Computed values

At the transition-state theory on rev-vdW-DF2//r²SCAN+rVV10 level, the reaction O-[C8H11O2Si]* + MoO2Cl2 → O-MoOCl2(O[C8H11O2Si])* at a full inhibitor layer of trimethoxy(phenyl)silane (bound by SiPh(OMe)3 + H* → SiC8H11O2* + CH4O; 2.1 per nm²) on non-crystalline SiO2 with 4.1 surface OH groups per square nanometer (supercell area 1.45 nm², p_gas = 10 Pa) (remark: not checked against measurements; one patch of a glass that a learned potential made; the slab has a lower form; with estimated vibrations) shows a log10 of the rate constant of the reaction from the adsorbed state in s⁻¹ (400 °C) of 3.4. According to transition-state theory on optB88-vdW//r²SCAN+rVV10, the reaction C4H12NSi* + H2 → C4H13NSi + H* at a full inhibitor layer of bis(dimethylamino)dimethylsilane (bound by SiMe2(NMe2)2 + H* → SiC4H12N* + C2H7N; 1.8 per nm²) on non-crystalline Al2O3 with 7.2 surface OH groups per square nanometer (supercell area 1.11 nm², p_gas = 10 Pa) (remark: r2SCAN+rVV10 missed its lab check on layers' densities and losses; one patch of a glass that a learned potential made; the slab has a lower form; with estimated vibrations) has a log10 of the rate constant of the reaction from the adsorbed state in s⁻¹ (250 °C) of -11.8. At the transition-state theory on rev-vdW-DF2//r²SCAN+rVV10 level, the reaction Ru(dmbd)(CO)3 → Ru(dmbd)(CO)2* + CO (Ru(dmbd)(CO)3 = tricarbonyl(2,3-dimethylbutadiene)ruthenium) at a full inhibitor layer of acetylacetone (enol) (bound by Hacac + NH2* → C5H7O2* + NH3; 3.4 per nm²), less one molecule per cell, on amorphous Si3N4, surface groups: 4.3 NH2/nm² + 4.3 NH/nm² (supercell area 1.16 nm², p_gas = 10 Pa) (remark: not checked against measurements; a higher saddle may lie on the way; a spectator ligand has slipped on or left its metal; from a constrained structure, not a true saddle; its edge-sharing tetrahedra may be unusually reactive; one patch of a glass that a learned potential made; the constraint may raise the top; the slab has a lower form; the true top may be higher; with estimated vibrations) shows a log10 of the rate constant of the reaction from the adsorbed state in s⁻¹ (250 °C) of -22.8. According to transition-state theory on optB88-vdW//r²SCAN+rVV10, the reaction [C6H5N]H* + Ta(NtBu)(NMe2)3 → [C6H5N]Ta(NtBu)(NMe2)2* + HNMe2 (Ta(NtBu)(NMe2)3 = (tert-butylimido)tris(dimethylamido)tantalum) at a full inhibitor layer of aniline (bound by aniline → C6H6N* + ½ H2; 2.0 per nm²) on bare W(110) (1.48 nm² cell, gas at 10 Pa) (remark: not checked against measurements; with estimated vibrations) has a log10 of the rate constant of the reaction from the adsorbed state in s⁻¹ (250 °C) of 1.4. According to transition-state theory on optB88-vdW//r²SCAN+rVV10, the reaction [C2H3O2]* + Ru(EtCp)2 → EtCp* + [C2H3O2]Ru(EtCp)* (Ru(EtCp)2 = bis(ethylcyclopentadienyl)ruthenium) at a full inhibitor layer of acetic acid (bound by AcOH → C2H3O2* + ½ H2; 7.6 per nm²), less one molecule per cell, on clean Ru(0001) (supercell area 1.57 nm², p_gas = 10 Pa) (remark: not checked against measurements; from a constrained structure, not a true saddle; with estimated vibrations) has a log10 of the rate constant of the reaction from the adsorbed state in s⁻¹ (250 °C) of -30.4. According to transition-state theory on rev-vdW-DF2//r²SCAN+rVV10, the reaction HfCp(NMe2)3 → Hf(C5H5)(NMe2)2* + NMe2* (HfCp(NMe2)3 = (cyclopentadienyl)tris(dimethylamido)hafnium) at a full inhibitor layer of methanethiol (bound by MeSH → CH3S* + ½ H2; 6.1 per nm²), less one molecule per cell, on clean Cu(111) (supercell area 1.48 nm², p_gas = 10 Pa) (remark: not checked against measurements; an unconfirmed saddle; the inhibitors move aside, over an unknown barrier; with estimated vibrations) has a log10 of the rate constant of the reaction from the adsorbed state in s⁻¹ (250 °C) of -4.9. At the transition-state theory on HSE06-D3(BJ)//r²SCAN+rVV10 level, the reaction O-[C5H13O2Si]* + HfCp(NMe2)3 → O-Hf(C5H5)(NMe2)2* + [C5H13O2Si]NMe2* (HfCp(NMe2)3 = (cyclopentadienyl)tris(dimethylamido)hafnium) at a full inhibitor layer of trimethoxy(propyl)silane (bound by Si(nPr)(OMe)3 + H* → SiC5H13O2* + CH4O; 2.5 per nm²), less one molecule per cell, on non-crystalline HfO2 with 6.7 surface OH groups per square nanometer (supercell area 1.19 nm², p_gas = 10 Pa) (remark: not checked against measurements; a higher saddle may lie on the way; an unconfirmed saddle; one patch of a glass that a learned potential made; with estimated vibrations) shows a log10 of the rate constant of the reaction from the adsorbed state in s⁻¹ (250 °C) of -10.4.